We ran an independent-particle absorption spectrum (r²SCAN, shifted to G0W0's gap) on Be(OH)F [No. 31] (gap: G0W0, wavelength: 157, thickness: 500) and found that its calculated offset of the absorption edge above E_g is 0.20 eV, its spread in the absorption edge across light polarizations is 0.52 eV, its optical absorption coefficient α at 157 nm is 0.00 per μm, its photovoltaic efficiency limit for an absorber thickness of 500 nm is 0.0 % and its Abbe value is 151.2.
When CsLu2F7 [Cmmm] (gap: own, wavelength: 165, thickness: 500) is calculated with r²SCAN, the calculated offset of the absorption edge above E_g is 0.34 eV, the calculated Kane energy at the minimum direct band gap is 0.52 eV, the spread in the absorption edge across light polarizations is 0.47 eV, the optical absorption coefficient α at 165 nm is 1.35 per μm, the photovoltaic efficiency limit for an absorber thickness of 500 nm is 0.0 % and the refractive index at 165 nm is 1.78.
We ran r²SCAN on Na2PdSe2 [Cmc21] (gap: own, wavelength: 2000, thickness: 500) and found that its calculated offset of the absorption edge above E_g is 0.51 eV, its calculated Kane energy at the minimum direct band gap is 0.21 eV, its spread in the absorption edge across light polarizations is 0.09 eV, its optical absorption coefficient α at 2000 nm is 0.00 per μm and its photovoltaic efficiency limit for an absorber thickness of 500 nm is 17.8 %.
We ran an independent-particle absorption spectrum (r²SCAN+rVV10, shifted to G0W0's gap) on Li₃PO₂S₂ [No. 14] (gap: G0W0, wavelength: 237, thickness: 500) and found that its calculated offset of the absorption edge above E_g is 0.20 eV, its refractive index at 237 nm is 2.06 and its Δn at 237 nm is 0.223.
When tetragonal zircon BiVO₄ (gap: own, wavelength: 589, thickness: 500) is calculated with r²SCAN, the calculated offset of the absorption edge above E_g is 0.00 eV, the calculated Kane energy at the minimum direct band gap is 2.18 eV, the refractive index at 589 nm is 2.58 and the Δn at 589 nm is 0.383. In the lab, BiVO4 (phase not stated) shows a refractive index of 2.45 (at 670 nm, mean index).
When Sr₂H₂ICl [No. 99] (gap: HSE06, wavelength: 1064, thickness: 500) is calculated with an independent-particle absorption spectrum (r²SCAN, shifted to HSE06's gap), the calculated offset of the absorption edge above E_g is 0.67 eV, the spread in the absorption edge across light polarizations is 0.02 eV, the optical absorption coefficient α at 1064 nm is 0.00 per μm, the photovoltaic efficiency limit for an absorber thickness of 500 nm is 0.0 %, the refractive index at 1064 nm is 1.91 and the Δn at 1064 nm is 0.000.
We ran an independent-particle absorption spectrum (r²SCAN+rVV10, shifted to HSE06's gap) on CsNbO₂F₂ [No. 123] (gap: HSE06, wavelength: 589, thickness: 500) and found that its calculated offset of the absorption edge above E_g is 1.03 eV, its spread in the absorption edge across light polarizations is 1.26 eV, its optical absorption coefficient α at 589 nm is 0.00 per μm, its photovoltaic efficiency limit for an absorber thickness of 500 nm is 0.4 %, its refractive index at 589 nm is 1.97 and its Δn at 589 nm is 0.382.
When BaSbSe₂I [No. 63] (gap: HSE06, wavelength: 589, thickness: 500) is calculated with an independent-particle absorption spectrum (PBE, shifted to HSE06's gap), the calculated offset of the absorption edge above E_g is 0.61 eV, the spread in the absorption edge across light polarizations is 0.61 eV, the optical absorption coefficient α at 589 nm is 5.75 per μm and the photovoltaic efficiency limit for an absorber thickness of 500 nm is 18.4 %.
We ran an independent-particle absorption spectrum (r²SCAN, shifted to HSE06's gap) on K12Ti2SiS12 [P-421c] (gap: HSE06, wavelength: 589, thickness: 500) and found that its calculated offset of the absorption edge above E_g is 0.03 eV, its refractive index at 589 nm is 2.00 and its Δn at 589 nm is 0.035.
When MgCl2 [P-31m] (gap: HSE06, wavelength: 589, thickness: 500) is calculated with an independent-particle absorption spectrum (r²SCAN, shifted to HSE06's gap), the calculated offset of the absorption edge above E_g is 0.23 eV, the spread in the absorption edge across light polarizations is 0.29 eV, the optical absorption coefficient α at 589 nm is 0.00 per μm, the photovoltaic efficiency limit for an absorber thickness of 500 nm is 0.0 %, the refractive index at 589 nm is 1.77 and the Δn at 589 nm is 0.007. As measured, MgCl2 (chloromagnesite) has a refractive index of 1.675 (at 589 nm, single tabulated index).
When the lithium strontium antimonide LiSrSb [No. 62] (gap: HSE06, wavelength: 589, thickness: 500) is calculated with an independent-particle absorption spectrum (r²SCAN+rVV10, shifted to HSE06's gap), the calculated offset of the absorption edge above E_g is 0.58 eV, the spread in the absorption edge across light polarizations is 0.43 eV, the optical absorption coefficient α at 589 nm is 4.59 per μm, the photovoltaic efficiency limit for an absorber thickness of 500 nm is 19.0 %, the refractive index at 589 nm is 3.62 and the Δn at 589 nm is 0.051.
We ran r²SCAN on Ge₂SCl₂ [No. 63] (gap: own, wavelength: 589, thickness: 500) and found that its calculated offset of the absorption edge above E_g is 0.00 eV, its calculated Kane energy at the minimum direct band gap is 3.00 eV, its spread in the absorption edge across light polarizations is 2.54 eV, its optical absorption coefficient α at 589 nm is 17.12 per μm, its photovoltaic efficiency limit for an absorber thickness of 500 nm is 22.0 % and its refractive index at 589 nm is 2.64.
When CsLiBe2Cl6 [P1] (gap: G0W0, wavelength: 157, thickness: 500) is calculated with an independent-particle absorption spectrum (r²SCAN+rVV10, shifted to G0W0's gap), the calculated offset of the absorption edge above E_g is 0.23 eV, the refractive index at 157 nm is 1.84 and the Δn at 157 nm is 0.014.
When SnMoO₃F₂ [No. 1] (gap: G0W0, wavelength: 589, thickness: 500) is calculated with an independent-particle absorption spectrum (r²SCAN, shifted to G0W0's gap), the calculated offset of the absorption edge above E_g is 0.17 eV, the refractive index at 589 nm is 2.04 and the Δn at 589 nm is 0.234.
We ran an independent-particle absorption spectrum (r²SCAN, shifted to HSE06's gap) on AsPSe₃ [No. 146] (gap: HSE06, wavelength: 589, thickness: 50) and found that its calculated offset of the absorption edge above E_g is 0.10 eV, its refractive index at 589 nm is 5.27 and its Δn at 589 nm is 1.352.
We ran an independent-particle absorption spectrum (r²SCAN+rVV10, shifted to HSE06's gap) on the thallium niobium telluride Tl₃NbTe₄ [No. 217] (gap: HSE06, wavelength: 589, thickness: 500) and found that its calculated offset of the absorption edge above E_g is 0.02 eV, its spread in the absorption edge across light polarizations is 0.00 eV, its optical absorption coefficient α at 589 nm is 4.83 per μm and its photovoltaic efficiency limit for an absorber thickness of 500 nm is 25.5 %.
When ordered LiBr₀.₇₅Cl₀.₂₅ [No. 221] (gap: HSE06, wavelength: 193, thickness: 500) is calculated with an independent-particle absorption spectrum (r²SCAN+rVV10, shifted to HSE06's gap), the calculated offset of the absorption edge above E_g is 0.02 eV, the refractive index at 193 nm is 2.30 and the Δn at 193 nm is 0.000.
We ran an independent-particle absorption spectrum (r²SCAN, shifted to HSE06's gap) on ordered LiCd₀.₇₅Zn₀.₂₅P [No. 121] (gap: HSE06, wavelength: 1550, thickness: 500) and found that its calculated offset of the absorption edge above E_g is 0.04 eV, its refractive index at 1550 nm is 3.01 and its Δn at 1550 nm is 0.006.
When ordered Ba₀.₅Sr₀.₅S [No. 166] (gap: HSE06, wavelength: 589, thickness: 500) is calculated with an independent-particle absorption spectrum (r²SCAN, shifted to HSE06's gap), the calculated offset of the absorption edge above E_g is 0.33 eV, the spread in the absorption edge across light polarizations is 0.01 eV, the optical absorption coefficient α at 589 nm is 0.00 per μm, the photovoltaic efficiency limit for an absorber thickness of 500 nm is 0.9 %, the refractive index at 589 nm is 2.17 and the Δn at 589 nm is 0.006.
We ran an independent-particle absorption spectrum (r²SCAN, shifted to HSE06's gap) on Mg3MoO6 [R3] (gap: HSE06, wavelength: 589, thickness: 500) and found that its calculated offset of the absorption edge above E_g is 0.17 eV, its spread in the absorption edge across light polarizations is 0.02 eV, its optical absorption coefficient α at 589 nm is 0.00 per μm, its photovoltaic efficiency limit for an absorber thickness of 500 nm is 0.1 %, its refractive index at 589 nm is 2.21 and its Δn at 589 nm is 0.036.
When NaNbBr₂Cl₆ [No. 2] (gap: HSE06, wavelength: 633, thickness: 500) is calculated with an independent-particle absorption spectrum (r²SCAN, shifted to HSE06's gap), the calculated offset of the absorption edge above E_g is 0.13 eV, the spread in the absorption edge across light polarizations is 0.21 eV, the optical absorption coefficient α at 633 nm is 0.00 per μm, the photovoltaic efficiency limit for an absorber thickness of 500 nm is 10.7 %, the refractive index at 633 nm is 2.20 and the Δn at 633 nm is 0.534.
We ran an independent-particle absorption spectrum (r²SCAN, shifted to HSE06's gap) on γ-Si₃N₄ (gap: HSE06, wavelength: 589, thickness: 500) and found that its calculated offset of the absorption edge above E_g is 1.14 eV, its refractive index at 589 nm is 2.19 and its Δn at 589 nm is 0.000. As measured, Si3N4 (amorphous) has a refractive index of 2.05 (infrared).
When AgPO₃ [No. 19] (gap: HSE06, wavelength: 1550, thickness: 500) is calculated with an independent-particle absorption spectrum (r²SCAN+rVV10, shifted to HSE06's gap), the calculated offset of the absorption edge above E_g is 0.56 eV, the refractive index at 1550 nm is 1.76 and the Δn at 1550 nm is 0.018.
When ordered Mg₀.₇₅Zn₀.₂₅O [No. 139] (gap: HSE06, wavelength: 589, thickness: 500) is calculated with an independent-particle absorption spectrum (r²SCAN, shifted to HSE06's gap), the calculated offset of the absorption edge above E_g is 1.07 eV, the spread in the absorption edge across light polarizations is 0.00 eV, the optical absorption coefficient α at 589 nm is 0.00 per μm, the photovoltaic efficiency limit for an absorber thickness of 500 nm is 0.0 %, the refractive index at 589 nm is 1.81 and the Δn at 589 nm is 0.015.
When SbSeI [No. 62] (gap: HSE06, wavelength: 589, thickness: 100) is calculated with an independent-particle absorption spectrum (PBE+D3, shifted to HSE06's gap), the calculated offset of the absorption edge above E_g is 0.09 eV, the spread in the absorption edge across light polarizations is 0.23 eV, the optical absorption coefficient α at 589 nm is 2.42 per μm and the photovoltaic efficiency limit for an absorber thickness of 100 nm is 17.3 %.
We ran an independent-particle absorption spectrum (r²SCAN+rVV10, shifted to G0W0's gap) on the potassium barium tin antimonide KBa₃SnSb [No. 26] (gap: G0W0, wavelength: 1064, thickness: 500) and found that its calculated offset of the absorption edge above E_g is 0.19 eV, its refractive index at 1064 nm is 3.75 and its Δn at 1064 nm is 0.329.
When the lutetium silver magnesium sulfide LuAgMgS₃ [No. 160] (gap: HSE06, wavelength: 589, thickness: 500) is calculated with an independent-particle absorption spectrum (PBEsol, shifted to HSE06's gap), the calculated offset of the absorption edge above E_g is 0.90 eV, the refractive index at 589 nm is 2.74 and the Δn at 589 nm is 0.109.
We ran an independent-particle absorption spectrum (r²SCAN, shifted to HSE06's gap) on Sc₂(CN₂)₃ [No. 193] (gap: HSE06, wavelength: 589, thickness: 500) and found that its calculated offset of the absorption edge above E_g is 0.19 eV, its refractive index at 589 nm is 2.12 and its Δn at 589 nm is 0.948.
When orthorhombic PbO (gap: HSE06, wavelength: 589, thickness: 500) is calculated with an independent-particle absorption spectrum (r²SCAN+rVV10, shifted to HSE06's gap), the calculated offset of the absorption edge above E_g is 0.30 eV and the spread in the absorption edge across light polarizations is 0.19 eV.